Calculated properties

formula & symmetry & case & method & mean-field estimate of the Curie point from Jij fitted to spin-configuration energies [K] \\
\hline
KCrTe2 & Fd-3m & transition: Curie & r2SCAN fit to orders, mean field & 594 \\